compound & space group & theory & result \\
\hline
Y$_2$Ni$_3$ & Immm, No. 71 & r2SCAN & CIE 1976 lightness 81; CIE a* 1; CIE 1976 b* coordinate 2; CIELAB chroma C* 2 \\
Cu$_3$MnCr$_8$Se$_{16}$ & R3m, No. 160 & r2SCAN & mean atomic volume 20 A^3/atom \\
Ti$_5$ZnAl$_3$ & P6$_3$/mcm, No. 193 & r2SCAN & Ti 3d contribution to N(E$_F$) in states per eV per Ti atom 0.90; Zn 3d contribution to N(E$_F$) in states per eV per Zn atom 0.008; Al 3p contribution to N(E$_F$) in states per eV per Al atom 0.14 \\
La$_2$RuIrB$_2$N$_2$ & P$\bar{4}$m2, No. 115 & r2SCAN & mean atoms-in-molecules (AIM) basin volume for La 19.0 Å^3; mean atoms-in-molecules (AIM) basin volume for Ru 15.7 Å^3; mean atoms-in-molecules (AIM) basin volume for Ir 18.2 Å^3; mean atoms-in-molecules (AIM) basin volume for B 5.5 Å^3; mean atoms-in-molecules (AIM) basin volume for N 15.1 Å^3 \\
MnPtGeO$_6$ & P$\bar{3}$1c, No. 163 & HSE06 & magnitude of the largest Mn magnetic moment within atomic spheres 2.71 μ_B \\
Tl$_2$ZrF$_6$ & P4$_2$/mnm, No. 136 & r2SCAN shifted to the HSE06 gap & n(0) 1.62; ε$_∞$ 2.64; index of refraction at 589 nm 1.65; birefringence in the long-wavelength limit 0.026; optical birefringence at 589 nm 0.028; Abbe number (ν$_d$) 35 \\
Ba3Sc2O5F2 & I4/mmm & r2SCAN & m$_e$* in the ab plane 0.68 m_e; effective mass of electrons along the crystallographic c axis 0.90 m_e \\
C$_8$H$_{24}$Ge$_2$InP & P$\bar{1}$, No. 2 & r2SCAN+rVV10 shifted to the HSE06 gap & n(0) 1.75; ε$_∞$ 3.07; index of refraction at 589 nm 1.79; birefringence in the long-wavelength limit 0.019; optical birefringence at 589 nm 0.021; Abbe number (ν$_d$) 29 \\
MgPtSn$_2$ & Cmcm, No. 63 & r2SCAN & mean atomic volume 21 A^3/atom \\
Ba$_2$IrO$_4$ & P4/mmm, No. 123 & r2SCAN shifted to the HSE06 gap & calculated onset–gap separation (E$_{onset}$ − E$_{gap}$) 0.05 eV; direct-transition absorption onset at α = 10 × 10⁴ cm⁻¹ 2.90 eV; α$_{direct}$ at λ = 589 nm 0.00 per μm; ideal PCE at 0.5 μm absorber thickness (direct transitions only) 9.7 % \\
Sr$_2$ZrTiO$_6$ & Fm$\bar{3}$m, No. 225 & r2SCAN & splitting of the top two valence bands 0.00 eV \\
La$_8$Ge$_3$AsTe$_4$ & R$\bar{3}$m, No. 166 & r2SCAN+rVV10 & absorptive part of the interband relative permittivity at 0.5 eV 0.44; absorptive part of the interband relative permittivity at 0.75 eV 2.5; absorptive part of the interband relative permittivity at 1 eV 7.3; absorptive part of the interband relative permittivity at 1.25 eV 9.6; absorptive part of the interband relative permittivity at 1.5 eV 9.8; absorptive part of the interband relative permittivity at 2 eV 6.6 \\